| formula | symmetry | functional | remark | result | experiment |
|---|---|---|---|---|---|
| ZnSe doped to 10^18.3 cm⁻³ with lithium and grown at 850 °C with the anion chemical potential a fraction 1 of the way from the anion-poor to the anion-rich limit | - | HSE (33% exact exchange) defect and phase energies in mass action | - | supersaturation expressed as a chemical potential difference -0.341 eV | - |
| alpha-sodium aluminate | - | evGW0 from r²SCAN | - | evGW0 direct band gap 8.85 eV | - |
| monoclinic GaTl3S3 | C2/c | HSE | - | computed bandgap 1.87 eV | - |
| monoclinic HgPb2O2Cl2 | C2/m | optB86b-vdW | - | enthalpy of formation -1.13 eV per atom | - |
| rhombohedral ScTlO2 | R-3m | HSE | - | computed bandgap 1.45 eV | - |
| IrPtSi | Pnma | r²SCAN | - | magnetic moment per atom 0.00 μ_B/atom | - |
| monoclinic V2MnO7 | C2 | r²SCAN+U | - | computed minimum direct band gap 2.07 eV | - |
| zinc-doped AlSb with a dopant concentration of 10^18.6 cm⁻³, annealed at 450 °C after growth at 700 °C, an anion share of 1 and a hydrogen partial pressure of 10^−1 bar | - | VASP (PBEsol with hybrid band edges) | - | log₁₀ of the hole density in cm⁻³ 18.59; log₁₀(solubility/cm⁻³) 19.88; supersaturation expressed as a chemical potential difference -0.494 eV | - |
| orthorhombic Sn2ZrO6 | Pnnm | r²SCAN | - | mass density 6.33 g/cm3; energy of cohesion 5.72 eV per atom | - |
| beryllium-doped GaP with a dopant concentration of 10^15.4 cm⁻³, annealed at 500 °C after growth at 700 °C, an anion share of 0.2 and a hydrogen partial pressure of 10^−2 bar | - | VASP (PBEsol with hybrid band edges) | an upper limit | log10 of the compensating charge density in cm⁻³ 12 | - |
| orthorhombic sodium sulfate (Na2SO4) | Cmcm | r²SCAN | - | mass density 2.74 g/cm3; decomposition energy (negative if stable) -141 meV atom⁻¹; energy of cohesion 4.32 eV per atom | density = 2.697 g/cm³ (III, 298 K); Na2SO4 (Fddd): cohesive energy = 2877.2 kJ/mol (enthalpy of atomisation at 298.15 K) |
| trigonal Cs2Mg2S3O12 | P3 | r²SCAN | - | computed bandgap 4.91 eV | - |